DFT results

Within RS-DDH, Ga$_2$Se$_2$S in Cm, monoclinic is found to have a calculated min. direct gap of 1.859 eV.
Cu$_4$TiAgPt$_4$ in Pmmm, orthorhombic (-4.5% biaxial (100) strain at constant perpendicular cell length) was studied in HSE, where its calculated band gap equals 0.0 eV.
molybdenum(IV) sulfide (MoS$_2$) in R3m, rhombohedral (fixed MoSe$_2$ cell) was studied in PBE0, where its calculated min. direct gap equals 2.303 eV.
Within GGA-PBEsol, ordered W$_{0.125}$Mo$_{0.875}$ in I4/mmm, tetragonal is found to have an electrical resistivity at 300 K of 6 uOhm cm.